First-principles data

At the HSE06 (relaxed in HSE06) level, oxygen vacancy in amorphous indium–zinc oxide (In:Zn atomic ratio 1:5) (Fermi level at the conduction band minimum, against ½O2) (remark: a learned potential made the glass; not checked against measurements; some of its traps are shallow in r2SCAN, and may ionise in a larger cell) shows a standard deviation over sites of the formation energy (charge 0) of 0.21 eV.
According to RPBE, a Si DB (back bonds: 2 Ge, 1 Si) near the HfO<sub>2</sub>/SiO<sub>2</sub>/Si<sub>0.75</sub>Ge<sub>0.25</sub>(001) interface (Si<sub>0.75</sub>Ge<sub>0.25</sub> pseudomorphic to Si) (0.6 Å into the Si0.75Ge0.25 from interface 4, the lower (001) face of Si0.75Ge0.25 against SiO2, total charge 0, reaction: Si-H + HF → Si-F + H2) (remark: one path at one site in one model; not checked against measurements) has a forward barrier of 1.47 eV.
At the RPBE ΔSCF on r²SCAN+rVV10 geometries level, a Cl atom (bonded to Zr, and to Cu of the surface; one of 4 alike) of intact adsorbed ZrCl4 on bare Cu(111) (coverage 1.14 per nm²) (remark: its lab check passed, but had no case like this) shows a core-level Cl 2p3/2 binding energy (from the Fermi level, calibrated to one measured line) of 198.46 eV.
At the DD-RSH-CAM + a hydrogenic model with r²SCAN's band mass level, the point defect Ag<sub>i</sub> in α-stannous oxide (remark: an unsure finite-size correction; a lower state may be missing; less sure for a partly filled d or f shell; the host's gap may be too wide; this method missed its lab check) shows a transition level above valence band (+1/0) of 0.49 eV and a transition level below conduction band (+1/0) of 0.01 eV.
According to r²SCAN+rVV10, CH<sub>2</sub>F<sub>2</sub> on a clean germanium (100) surface, p(2×2) reconstruction with asymmetric (buckled) dimers (coverage 0.78 per nm², intact) has a shortest nonbonded distance from adsorbate F to surface Ge of 2.61 Å, a largest change in C-F bond length on adsorption of 0.023 Å and a largest change in C-H bond length on adsorption of -0.002 Å.
According to HSE06+rVV10 on r²SCAN+rVV10 geometries, one Ga atom on an ideal, vacancy-free GaSe ML membrane (freestanding) (remark: not checked against measurements) has a barrier to pass through the sheet from where it lands of 1.52 eV.
At the r²SCAN-D4//ωB97X-D3(BJ) level, the gas-phase electron-impact dissociative ionization MoO(OH)<sub>2</sub> + e⁻ → OH⁺ + MoO(OH) + 2e⁻ (remark: not checked against measurements; a ground state's spin is unsure) shows a thermochemical threshold energy at 0 K of 17.34 eV.
According to harmonic transition-state theory on rev-vdW-DF2, the reaction SiCl2I2* → SiCl2I* + I* on Si-terminated Mo3Si(110) (remark: this method missed its lab check on barriers; the barrier may be too low, as DFT didn't follow the whole path; the saddle is mainly another motion than the bond's breaking) has a log10 of the forward rate constant in s⁻¹ (200 °C) of 9.2, a log10 of the forward rate constant in s⁻¹ (300 °C) of 9.8, a log10 of the forward rate constant in s⁻¹ (400 °C) of 10.2, a log10 of the backward rate constant in s⁻¹ (300 °C, per site at unit coverages) of 5.6 and a log10 of the reaction probability per collision from the gas (300 °C) of 0.0.